## RhPd2In6 (11-20) [P-3m1], 6.7 Å film
r²SCAN results
work function Φ: 4.34 eV

## Ru2GeSn [P4/mmm], Ru_Sn (q = 0), 32-atom cell, from the pure elements
HSE results
remark: doubtful: it includes the strain energy of another functional's geometry
formation energy: 1.47 eV

## ScInAl2N4 [Pmm2], Cd substituting for Al (site 1 of 2), 1 in 8
DFT-LDA results
remark: doubtful
total spin moment ms of the cell: 0.246 μ_B
maximum site-projected spin moment: 0.033 μ_B

## TiCoPtGa [I-4m2]
HSE results
remark: doubtful: it includes the strain energy of another functional's geometry
heat of formation: -0.67 eV atom⁻¹

## In2Al3P2As3 (100) [Imm2], 4.1 Å film
GGA-PBEsol results
conduction band minimum below the vacuum level: 3.78 eV

## Sb3Te2Se2 [C2/m], (010) surface, 10.7 Å film
PET-OMAD-S (machine-learned potential) results
surface energy γ: 0.38 J/m^2

## NbOBr2, In_Nb in a sheet, 1 in 8
r²SCAN results
substitution energy E_sub: 2.69 eV

## Fe3Ni (0001) [R-3m], 4.0 Å film
HISS results
magnetization M: 2.50 μB/atom

## V4Al3 [I4/mmm], (100) surface, 4.7 Å film
r²SCAN results
average distance from each atom to its closest neighbor: 2.495 angstrom
slab thickness d between the centres of the outermost atoms: 3.160 angstrom
shortest interatomic distance: 2.357 angstrom

## Cr2AlC MAX phase, Re_Al, 1 in 8
r²SCAN+rVV10 results
remark: doubtful
density of states N(E) averaged over approximately EF ± 0.4 eV: 0.606 states/eV per atom
near-EF spin polarization: 11.01 %
total spin moment ms of the cell: 6.27 μ_B
maximum site-projected spin moment: 1.852 μ_B

## YCrO4 [I41/amd]
GAM results
magnetization M: 0.17 μB/atom

## AgHg2GaSe2S2 [Fmm2]
r²SCAN results
cell volume per atom: 25.4 Å³/atom

## TiCrAl6 [P4/mmm]
PBEsol+DMFT results
largest lasting magnetic moment of any d shell in the paramagnetic regime: 1.597 μ_B
max. instantaneous d moment: 2.451 μ_B

## Mg2NiAl3 [P6_3/mmc]
SevenNet-l3i5 (machine-learned potential) results
B0: 78 GPa

## Ca2Ir4CuGe3 [C222], Si substituting for Ge (4-fold site), 1 in 9
GGA-PBEsol results
density of states N(E) averaged over approximately EF ± 0.4 eV: 0.397 states/eV per atom

## double perovskite Ba2InTaO6, Lu_Ba, 1 in 8
HSE results
substitution energy E_sub: 2.55 eV